orthorhombic ScB$_{3}$N$_{4}$ (space group Amm2, No. 38), Imm2 atomic arrangement / PBEsol / reflectance at 589 nm 23.22 % / index of refraction n for 589 nm light 2.854 / extinction coefficient at 589 nm 0.122 / index of refraction n for 193 nm light 2.465